(11-20)-oriented AgAuMgBa surface (R3m, rhombohedral), 4.7 Å thick layer; DFT-r2SCAN (remark: doubtful); vacuum work function: 3.11 eV
(100)-oriented PdTi5 surface (Cmmm, orthorhombic), 8.7 Å thick layer; r2SCAN+SOC; vacuum work function: 4.23 eV
(10-10)-oriented InAg6Ba2 surface (P-3m1, trigonal), 10.9 Å thick layer; BLYP; vacuum work function: 1.40 eV
(11-20)-oriented WTa3C3 surface (R3m, rhombohedral), 4.6 Å thick layer; DFT-PBEsol; vacuum work function: 4.10 eV
ScGeTe3, isolated sheet; DFT-r2SCAN; vacuum work function: 5.46 eV
Hf2PdSi2 (Immm), (100) surface, 3.8 Å film; DFT-HSE06 (remark: doubtful); vacuum work function: 3.74 eV
Cu8Au2Ge, (100) surface slab, roughly 13 angstroms thick, using the ordered phase's crystallographic axes, outermost gold atoms replaced by mercury; DFT-PBEsol; vacuum work function: 4.79 eV
SnB2O3F2 (P31m, trigonal), isolated sheet, 3L; optB88-vdW (remark: doubtful); vacuum work function: 10.22 eV
(001)-oriented Ni7Nb2 surface (C2/m, monoclinic), 17.6 Å thick layer; DFT-PBEsol; vacuum work function: 5.16 eV
(110)-oriented MnWTa2 surface (P4/mmm, tetragonal), 4.4 Å thick layer; PBEsol+SOC; vacuum work function: 4.58 eV
(010)-oriented BiPd4As3 surface (Imm2, orthorhombic), 12.0 Å thick layer; rev-vdW-DF2; vacuum work function: 4.96 eV
Nb2Co (I4/mcm), (101) surface, 9.6 Å film; DFT-r2SCAN; vacuum work function: 4.09 eV
(100)-oriented Mn2ZrP2 surface (I4/mmm, tetragonal), 3.8 Å thick layer; PBEsol+SOC; vacuum work function: 4.68 eV
CuO2 (R-3m), sheet, 2 layers; r2SCAN+D3(BJ); vacuum work function: 7.86 eV
(010)-oriented Sn2Zn2La3 surface (Immm, orthorhombic), 9.0 Å thick layer; r2SCAN+SOC; vacuum work function: 3.18 eV
(100)-oriented Rh5Ta4 surface (I4/mmm, tetragonal), 8.4 Å thick layer; DFT-r2SCAN; vacuum work function: 4.18 eV
NiFeTe, Mn-on-Fe substitution (MnFe) in a sheet, 1 in every 8 substituted; DFT-PBEsol; vacuum work function: 3.99 eV
Mo (Pm-3n), (001) surface, 8.1 Å film; DFT (LDA); vacuum work function: 4.50 eV [experiment: Mo (Im-3m): work function 4.5 eV (single crystal, (001) face, thermionic emission)]
Fe13Si2 (C2/m), (001) surface, 14.0 Å film; DFT-HSE06 (remark: doubtful); vacuum work function: 3.70 eV
(10-10)-oriented RuSrGe3 surface (P6_3/mmc, hexagonal), 10.6 Å thick layer; DFT-PBEsol; vacuum work function: 3.65 eV
(10-10)-oriented IrRu surface (P-3m1, trigonal), 9.4 Å thick layer; DFT-r2SCAN; vacuum work function: 5.14 eV
Au4Ag5 (I4/mmm), (110) surface, 12.2 Å film; DFT (LDA); vacuum work function: 5.08 eV
(10-10)-oriented WNiP2 surface (P6_3/mmc, hexagonal), 5.7 Å thick layer; HSEsol; vacuum work function: 5.10 eV
CoNi2Se4 (C2/m), (010) surface, 5.4 Å film; DFT-r2SCAN; vacuum work function: 5.23 eV
Pb4SSe3 (C2/m), (010) surface, 10.7 Å film; DFT (LDA); vacuum work function: 4.58 eV
Zr4RuAlC2 (P-6m2), (11-20) surface, 4.9 Å film; DFT-PBEsol; vacuum work function: 3.49 eV
(10-10)-oriented Ru3Sc3BP2 surface (P-62m, hexagonal), 16.9 Å thick layer; r2SCAN+SOC; vacuum work function: 3.63 eV
Nb4SiBi2, (100) surface slab, ~10 Å thick, indexed on the ordered crystal's axes; DFT-HSE06; vacuum work function: 4.33 eV
SnAg5Au6, (010) surface slab, thickness ≈ 9 Å, indexed as {11-20} in the underlying hexagonal cell, Pd substituted for the outermost Ag; HSE12; vacuum work function: 4.88 eV
La2GaTe (R-3m), (11-20) surface, 8.6 Å film; DFT-r2SCAN; vacuum work function: 2.49 eV
(100)-oriented AgLaSb2 surface (P4/nmm, tetragonal), 6.6 Å thick layer; DFT-r2SCAN; vacuum work function: 4.22 eV
Zr2TiMoSe8 (C2/m), sheet, 2 layers; r2SCAN+rVV10; vacuum work function: 5.43 eV